formula	symmetry	case	method	calculated band gap [eV]
In8N5P3	P3m1	+1.5% biaxial strain in the (0001) plane	WC	0.00
trigonal Ga2Al4AsPSb4	P3m1, #156	biaxial ε∥ = -1.6%, (0001) plane	PBE0@PBE	1.40